First-principles data

Compound  Theory  Remark  Thermochemical threshold E_th(0 K) [eV]
dissociative ionization of gas-phase FeBr2(CO)4 by electron impact to give FeBr(CO)4⁺ + Br + 2e⁻  B2GP-PLYP-D3(BJ)//ωB97X-D3(BJ)  not checked against measurements; a ground state's spin is unsure  10.21
gas-phase dissociative electron attachment e⁻ + Ga(SMe)3 → Ga(SMe)2⁻ + SMe  r2SCAN-D4//ωB97X-D3(BJ)  not checked against measurements  1.12
gas-phase dipolar dissociation e⁻ + ZrCl4(C2H4) → ZrCl4⁻ + C2H4⁺ + e⁻  PBE0-D3(BJ)//ωB97X-D3(BJ)  not checked against measurements  8.85
H⁺ fragment ion production via e⁻ + GeH2Br → GeHBr + H⁺ + 2e⁻ in the gas phase  B2GP-PLYP-D3(BJ)//ωB97X-D3(BJ)  not checked against measurements  15.45
gas-phase ion-pair formation e⁻ + Bi(NMe2)3 → Bi(NMe2)2⁺ + NMe2⁻ + e⁻  ωB97M-V//ωB97X-D3(BJ)  not checked against measurements  7.67
gas-phase dissociative ionization e⁻ + SeH(NEtMe) → SeH⁺ + NEtMe + 2 e⁻  PBE0-D3(BJ)//ωB97X-D3(BJ)  not checked against measurements  11.71
gas-phase DEA reaction Si(O)H2 + e⁻ → Si(O)H⁻ + H  r2SCAN-D4//ωB97X-D3(BJ)  not checked against measurements  1.52
gas-phase dissociative electron attachment e⁻ + SiEtCl2 → SiEtCl⁻ + Cl  CCSD(T)//ωB97X-D3(BJ)  not checked against measurements  2.43
gas-phase dissociative electron attachment e⁻ + AlMe2(OMe) → AlMe(OMe) + CH3⁻  r2SCAN-D4//ωB97X-D3(BJ)  not checked against measurements  3.37
gas-phase dissociative ionization e⁻ + ReMe3 → ReMe2 + CH3⁺ + 2 e⁻  B2GP-PLYP-D3(BJ)//ωB97X-D3(BJ)  not checked against measurements  12.40
e + CdO → Cd+ + O- + e (ion-pair production, gas phase)  PBE0-D3(BJ)//ωB97X-D3(BJ)  not checked against measurements; the neutral has a lower form  8.24
the gas-phase dissociative electron attachment e⁻ + Ti(NH2)3(NMe2) → Ti(NH2)2(NMe2) + NH2⁻  B2GP-PLYP-D3(BJ)//ωB97X-D3(BJ)  not checked against measurements  3.16